Compound  Symmetry  Functional  Remark  Result
Mn5As4  I4/m  DFT-r2SCAN  -  bulk modulus 43 GPa
ordered LaHf0.5Zr0.5Pt  Ibam  DFT-r2SCAN  -  volume 25.7 Å³/atom
CaLaCo2  Amm2  DFT-r2SCAN  metallic, and in good metals electrons carry most of the heat  bulk over shear modulus 1.87; longitudinal sound speed 3.50 km/s; transverse sound speed 1.96 km/s; mean sound speed 2.18 km/s; Debye temperature 226 K; minimum lattice thermal conductivity 0.50 W/(m K)
Zr2Fe3Ir  R-3m  DFT-r2SCAN  -  states at Fermi level with spin-orbit coupling 0.71 per eV per atom; cohesive energy with spin-orbit coupling 5.67 eV/atom
Ni5PtSe8  F-43m  DFT-r2SCAN  -  electrons per atom (filled shells, Ni 3d) 8.7; band centre from the Fermi level (filled shells, Ni 3d) -2.58 eV; electrons per atom (filled shells, Pt 5d) 8.8; band centre from the Fermi level (filled shells, Pt 5d) -3.56 eV; electrons per atom (filled shells, Se 4p) 4.4; band centre from the Fermi level (filled shells, Se 4p) -4.24 eV
CsRb2HgF6  P21/c  DFT-r2SCAN  -  energy above hull 20 meV/atom; cohesive energy 3.10 eV/atom; density 4.72 g/cm³; formation energy with spin-orbit coupling -2.315 eV/atom
YSc2MgGa4  R-3m  DFT-r2SCAN  -  resistivity times mean free path along worst axis 16.3 ×10⁻¹⁶ Ω m²
SrMgCu2Zn  Imm2  DFT-r2SCAN  -  interband ε2 (3 eV) 6.2; interband ε2 (5 eV) 2.7
Sr3Ag8  Immm  DFT-r2SCAN  -  mean Bader charge (Sr) 1.41 e; mean Bader charge (Ag) -0.53 e
YPd3Ag2  Cmmm  DFT-r2SCAN  -  absorption of a small sphere in water (400 to 700 nm) 16 μm²/μm³; absorption of a small sphere in water (700 to 1350 nm) 7.3 μm²/μm³
Pd5Pt6Sb  Immm  DFT-r2SCAN  -  volume 15.5 Å³/atom
MnNb2S6  C2/m  r2SCAN+rVV10  -  elastic constant (C46) 1.1 GPa